Computed values

When an O atom (bonded to 1 Ga and 3 Zn; 2.78 Å from the defect) at an O vacancy (charge 0; the missing O was bonded to 1 Ga and 2 Zn; nearest metals Ga at 1.6 Å, Zn at 1.7 Å, Zn at 2.1 Å, Zn at 2.9 Å and Ga at 3.0 Å) in low-density a-InGaZnO4 (ρ = 5.24 g/cm³) is calculated with LAK on r2SCAN geometries (remark: such values missed their lab check; a learned potential made the glass; includes a lasting rearrangement of the glass), the C_Q(¹⁷O) is 3.21 MHz.